Calculated properties

Within r2SCAN meta-GGA, Au-197 Mossbauer data on Ca3AuZn3 [#12] is found to have an Au quadrupole splitting of -1.34 mm/s, a V_zz(Au) of -11.4 ×10²¹ V/m² and an Au-site field-gradient asymmetry parameter of 0.83.
Within r2SCAN meta-GGA, Na2HPO3 [#14] (300 K) is found to have a percentage contribution of four-phonon processes to the scattering of heat-carrying phonons of 16 and a percentage contribution of tunneling to thermal conductivity of 21.
Within r2SCAN meta-GGA, PdIr2F9 [P321] is found to have an rms atomic displacement of palladium per Cartesian direction at 0 K of 0.040 Å, an rms atomic displacement of iridium per Cartesian direction at 0 K of 0.029 Å and an rms atomic displacement of fluorine per Cartesian direction at 0 K of 0.065 Å.
ordered Ga0.5Al0.5N [#122] was studied in r2SCAN meta-GGA (remark: signs depend on the cell's orientation), where its electronic term of the EO tensor element r63 equals -0.43 pm/V and its electronic term of the EO tensor element r41 equals -0.43 pm/V.
Valence-band holes in AuTe2Cl [#63] was studied in HSE06 with spin–orbit coupling, where its Seebeck coefficient (1e+18 cm⁻³ doping, 900 K) equals 2 μV/K.
TiFePtZn [#216] was studied in r2SCAN meta-GGA, where its DOS at the Fermi level (SOC included) equals 0.33 per eV per atom.
Within r2SCAN meta-GGA, the Ge(001)/NbN interface is found to have an energy per unit interface area of 1.56 J/m².
Ca2NbO4 [#55] was studied in r2SCAN meta-GGA, where its closest Nb–O contact distance equals 1.98 Å and its closest Ca–O contact distance equals 2.26 Å.
Within r2SCAN meta-GGA, MoPt3 [#123] is found to have a V_zz(Mo) of -0.06 ×10²¹ V/m², a size of the Mo NMR quadrupolar coupling C_Q of 0.032 MHz and a highest Mo NQR frequency of 0.010 MHz.
the AlGaSb2(001)/Pt interface was studied in r²SCAN with HSE06 band edges (remark: this method failed a lab check: a barrier's change between two contacts on one III–V crystal; this method failed a lab check: a barrier's change between two nitrides or other such compounds on Si or Ge), where its Schottky barrier to the valence band equals 0.23 eV.
Within r²SCAN with spin–orbit coupling, CoRhSi [#129] is found to have a magnetocrystalline anisotropy constant of 0.41 MJ/m³ and a magnetocrystalline anisotropy energy of 0.095 meV per magnetic atom.
N-type carriers in YAg2ScO4 [#164] was studied in HSE06 with spin–orbit coupling, where its Seebeck coefficient (1e+21 cm⁻³ doping, 300 K) equals -30 μV/K.
A lanthanum-on-barium substitution in melilite-type Ba2ZnGe2O7 (at the allowed chemical potentials that minimize its formation energy) was studied in r²SCAN with HSE06 band edges, where its formation energy at the VBM for charge state +1 equals -3.08 eV and its formation energy at the VBM for charge state -1 equals 5.57 eV.
Y3Fe7Cu2 [#166] was studied in r²SCAN with spin–orbit coupling, where its magnetocrystalline anisotropy constant equals 0.0041 MJ/m³ and its magnetocrystalline anisotropy energy equals 0.0007 meV per magnetic atom.
Ti3V2O9 [#15] was studied in r²SCAN with spin–orbit coupling, where its V orbital moment for magnetization along [−0.28 0 1] equals -0.032 Bohr magnetons.
Ti6Ni5Pt [#2] was studied in r2SCAN meta-GGA, where its V_zz(Pt) equals -15.4 ×10²¹ V/m² and its Pt-site field-gradient asymmetry parameter equals 0.79.
Os-189 Mossbauer data on Li2PbOsCl8 [#2] was studied in r²SCAN+rVV10, where its nuclear quadrupole coupling constant of osmium equals 18.78 mm/s, its V_zz(Os) equals 26.4 ×10²¹ V/m² and its Os-site field-gradient asymmetry parameter equals 0.76.
Within r²SCAN with spin–orbit coupling, valence-band holes in Ba3Si2As4 [#15] (remark: The undoped crystal's own electrons and holes change the coefficient by 10 μV/K or more up to 10¹⁹ per cm³ at 900 K, and the second set's often at heavier doping and lower temperature too. Those values hang on the gap, and on giving electrons and holes the same relaxation time. r2SCAN usually makes a gap too narrow. HSE06 gives these bands a gap of 1.32 eV) is found to have a Seebeck coefficient (1e+18 cm⁻³ doping, 900 K) of 117 μV/K.
Ba3Mg4Zn4 [#217] was studied in r2SCAN meta-GGA, where its closest Mg–Zn contact distance equals 2.69 Å and its closest Ba–Zn contact distance equals 3.54 Å.
Within r2SCAN meta-GGA, Pd6AuIn5 [#71] is found to have a V_zz(Au) of -2.24 ×10²¹ V/m², an Au-site field-gradient asymmetry parameter of 0.05, a size of the Au NMR quadrupolar coupling C_Q of 29.7 MHz and a highest Au NQR frequency of 14.8 MHz.
an orthorhombic CaTiO3(001)/cubic CdTe(110) heterostructure was studied in r²SCAN+rVV10 with HSE06 band edges, where its barrier height for holes going from the film to the substrate equals -2.53 eV and its barrier height for electrons going from the substrate to the film equals 0.11 eV.
Within r²SCAN with HSE06 band edges, Ti on Al's site in SrAl4O7 [C2/c] (site 8f at 0.17 0.09 0.79, in the growth that favours it most) is found to have a formation energy (E_F = E_g/2) of -0.15 eV.
A neutral W vacancy in Ag2W2O7 [P-1] (site 2i at 0.23 0.25 0.72, W-rich) was studied in r2SCAN meta-GGA, where its ΔE_f equals 11.44 eV.
Within r²SCAN with spin–orbit coupling, NbCoNi2 [#38] is found to have an orbital magnetic moment of cobalt with spins along the b axis of 0.039 Bohr magnetons and a Co orbital moment for magnetization along the a axis of 0.039 Bohr magnetons.
Within r2SCAN meta-GGA, Mg4Ir2Au [I4/mmm] is found to have a size of the Ir NMR quadrupolar coupling C_Q of 581 MHz, a highest Ir NQR frequency of 291 MHz, a V_zz(Au) of 40.7 ×10²¹ V/m², an Au-site field-gradient asymmetry parameter of 0.00, a size of the Au NMR quadrupolar coupling C_Q of 539 MHz and a highest Au NQR frequency of 269 MHz.
Within r²SCAN with spin–orbit coupling, CuMnSe2 [#115] is found to have a local orbital moment on Mn for spin quantisation along the c axis of 0.018 Bohr magnetons, a local orbital moment on Se for spin quantisation along the c axis of 0.010 Bohr magnetons, a Cu orbital moment for magnetization along [110] of 0.017 Bohr magnetons, a Mn orbital moment for magnetization along [110] of 0.018 Bohr magnetons and a Se orbital moment for magnetization along [110] of 0.011 Bohr magnetons.
YBO2Se [Cmc21] (at 300 K) was studied in r2SCAN meta-GGA, where its percentage contribution of four-phonon processes to the scattering of heat-carrying phonons equals 14 and its percentage contribution of tunneling to thermal conductivity equals 3.
Ba2CuGa [Cm] was studied in r²SCAN+rVV10, where its mean atomic volume equals 37.3 Å³ per atom.
Within r²SCAN+rVV10 shifted to the HSE06 gap, C20H14MnO10 [#2] is found to have a direct absorption edge (α = 10 μm⁻¹) of 4.46 eV.
LaPtAuSn2 [#129] was studied in r2SCAN meta-GGA, where its V_zz(Au) equals -14.9 ×10²¹ V/m², its Au-site field-gradient asymmetry parameter equals 0.00, its size of the Au NMR quadrupolar coupling C_Q equals 197 MHz and its highest Au NQR frequency equals 98.7 MHz.
Within r2SCAN meta-GGA, La3FeGa5 [#189] is found to have a Curie-Weiss temperature θ_CW of -259 K.
A zinc self-interstitial in ordered Mg0.2Zn0.8O [#156] (at the allowed chemical potentials that minimize its formation energy) was studied in r²SCAN with HSE06 band edges (remark: further charges may be stable), where its formation energy at the VBM for charge state +2 equals -1.75 eV.